First-principles data

Calculations on the reaction AlCpI2* → AlI2* + (Cp)* on Al-terminated NiAl(100) with optB88-vdW//rev-vdW-DF2 (remark: the same calculation in rev-vdW-DF2 missed its lab check; an adsorbate's ring lies on the surface, and has nearly left its metal) yield a transition-state energy relative to the adsorbed reactant of 0.13 eV.

Calculations on the reaction CH2CHCH* → CH2CCH* + H* on Al/Rh-terminated RhAl(110) precovered with 5.9 Al(CH3) per nm² (1.01 nm² cell) with RPBE//rev-vdW-DF2 (remark: an adsorbed state may be short-lived; the barrier may be far too high, as the path may not begin at the reactant's lowest pose; the layer rearranges into a higher form than its reference, and a lower one may exist; only an estimate, as no saddle converged) yield a reverse reaction barrier with respect to separately adsorbed products of 0.82 eV.

Calculations on the point defect Au_Ni in NiSi₂ (Fm-3m) (rich limits set by the pure elements or spontaneous vacancies, ignoring other compounds) with r²SCAN (remark: not checked against measurements) yield a dissolution energy of Au from bulk Au (Ni-rich) of 2.20 eV and a dissolution energy of Au from bulk Au (Si-rich) of 1.86 eV.

Calculations on an Al atom (bonded to O and 2 C, and to N of the surface) of intact adsorbed AlMe2(OiPr) on NH-terminated TiN(111) (1 ML of NH on the sites of the next N layer) (coverage 1.08 per nm²) with PBEsol ΔSCF on r2SCAN+rVV10 geometries (remark: not checked against measurements; an idealized termination; the hole is probably overscreened in this small cell) yield a core-level Al 2p3/2 binding-energy shift (relative to Al bonded to O and 2 C in gaseous AlMe2(OiPr), after adding the adsorbate-free surface's work function) of -3.86 eV.